First-principles data

crystal & case & method & remark & result \\
\hline
gas-phase reaction HfCl3(O2CH) → HfHCl3 + CO2 & - & CCSD(T)//PBE0-D3(BJ) & not checked against measurements & reaction enthalpy at 298 K 185.2 kJ/mol \\
amorphous mixed oxide of indium, gallium and zinc in the atomic proportions 1:3:6 & O atom (bonded to 3 Ga; 2.90 Å from the defect) at an O vacancy holding two H (charge +2; as one H on metal and a hydroxyl; the missing O was bonded to 1 Ga and 3 Zn; nearest metals Ga at 1.8 Å, Zn at 2.1 Å, Zn at 2.3 Å, Zn at 2.8 Å and Zn at 3.3 Å) & DFT-r2SCAN & such values missed their lab check; a learned potential made the glass; the structure isn't a minimum in HSE06 & quadrupole coupling C_Q of ¹⁷O 5.45 MHz; field-gradient asymmetry η 0.84 \\